Computed values

[HSE06 ΔSCF on r2SCAN+rVV10 geometries] (101) surface of α-cristobalite SiO2 with a single-silanol density of 4.9 nm⁻², C atom (in C4H15HfN2O3Si; bonded to 3 H and N; C-N 1.45 Å) of the adsorbed product of the step Hf-O-H* + SiH(NMe2)3 → Hf-O-SiH(NMe2)2* + HNMe2 (earlier: HfCl4 binds at O-H and loses Cl as HCl, then H2O replaces the grafted group's Cl with OH, releasing HCl (three times)), θ = 0.61 nm⁻² (remark: not checked against measurements; the product may have lower forms): C 1s core-level shift (CLS) referenced to C with 3 H and one N as bonded neighbors in the free tris(dimethylamino)silane (3DMAS) molecule = -0.09 eV